compound; case; functional; remark; nearest-neighbour distance from the molecule's O to surface H [Å]; Bader charge of the adsorbate [e]
β-phase Si3N4(0001) covered by 6.0 OH and 6.0 NH per nm²; trimethoxy(propyl)silane adsorbed, slab cell with a surface area of 1.50 nm²; r2SCAN+rVV10; the slab has a lower form; 1.72; 0.06